Computed values

Sb4SeS3Te2 (Pm)
functional: PBE+D3(BJ)
mean Se–neighbor distance (3 nearest neighbors): 2.817 Å
mean S–neighbor distance (3 nearest neighbors): 2.693 Å

Fe$_{4}$ZrBaP$_{4}$ (#12)
functional: GGA-PBE
shortest interatomic contact: 2.152 Å

ordered GaSe$_{0.5}$S$_{0.5}$ (#160)
functional: r²SCAN+D3(BJ)
calculated widest gap in the density of states around E$_{F}$: 1.537 eV
calculated E$_{gap}$ (HOMO-LUMO): 1.537 eV

Ta$_{6}$CN$_{2}$ (#149)
functional: GGA-PBEsol
speed of sound (longitudinal, polycrystalline): 5.717 km/s
speed of sound (shear waves, polycrystal): 3.199 km/s
Debye temperature Θ$_{D}$ from the average sound velocity: 448.2 K

Sb$_{2}$Te$_{3}$ (#62), atomically thin sheet, 2 layers thick
functional: PBE+D3(BJ)
calculated direct band gap: 0.659 eV

SnSi2Ge3 (Imm2)
functional: DFT-LDA
remark: doubtful: the gap is so narrow that the bands may be inverted
conduction-band effective mass: 0.26 m_e

hexagonal CdTe, neutral Te-site vacancy (VTe), 36-atom supercell
functional: GGA-PBE
average outward displacement of the defect's nearest neighbors: -0.302 Å
maximum host-atom displacement: 0.768 Å

diamond-cubic Ge (Fd-3m), (111) surface, 16.4 Å film, hydrogen-capped
functional: GGA-PBE
valence band maximum below the vacuum level: 4.21 eV

trigonal AlAs3BIn (P3m1), Hg on the In site (Hg_In), 1 in 4
functional: rev-vdW-DF2
remark: doubtful: it includes the strain energy of another functional's geometry
energy of substitution: 0.69 eV

Nb, (110)-oriented film, film thickness ~9 Å
functional: DFT-LDA
density of states within about 0.2 eV of the Fermi energy: 1.330 states/eV per atom

ordered InP$_{0.25}$Sb$_{0.75}$ (#8)
functional: GGA-PBE
remark: doubtful: it includes the strain energy of another functional's geometry
formation energy per atom: -0.10 eV/atom

AuCu3-type YIn3 (Pm-3m), (111) surface, 5.3 Å film
functional: GGA-PBEsol
E$_{surf}$: 0.89 J/m2